We ran r2SCAN+rVV10 on the reaction Ru(PhEt)(Et-chd) → C16H21Ru* + H* (by C-H scission; Ru(PhEt)(Et-chd) = (1-ethyl-1,4-cyclohexadiene)(ethylbenzene)ruthenium) on clean W(110) (supercell area of 1.13 nm²) (remark: crowded by its periodic images) and found that its QTAIM charge of the reacting W atom at the transition state is 0.39 e, its QTAIM charge of the reacting C atom at the transition state is -0.42 e and its QTAIM charge of the reacting H atom at the transition state is -0.14 e.